Task: estimate the r2SCAN on HSE06 geometries result for Si-site Fe (Fe_Si) in 4H-silicon carbide [P6₃mc, hexagonal] (4H polytype, charge +2, spin 1, on the hexagonal site of Si, about C3v symmetry, nucleus: Fe with 4 C at 1.91 Å, part of the defect and with the most spin) (remark: may be spin-contaminated).
Answer: spin density integrated over the atom's Voronoi cell 2.311 electrons

Q: What does PBEsol + Boltzmann transport with a constant relaxation time give for MnP-type PdSn (r2SCAN-relaxed structure, b < a < c) (remark: the same calculation in r2SCAN missed its lab check on Hall coefficients for a constant mean free path; a component's sign depends on the scattering that is assumed)?
A: The ordinary low-field Hall coefficient RH for B ∥ a at 295 K (negative for electrons) is -0.052 ×10⁻¹⁰ m³/C, the weak-field ordinary Hall coefficient at 295 K with the magnetic field along the b axis is -3.51 ×10⁻¹⁰ m³/C, the 295 K low-field ordinary Hall coefficient (B along c, electrons negative, holes positive) is 0.050 ×10⁻¹⁰ m³/C and the ordinary Hall coefficient R0 in the weak-field limit at 295 K, averaged over directions (negative for electron-like carriers) is -1.17 ×10⁻¹⁰ m³/C.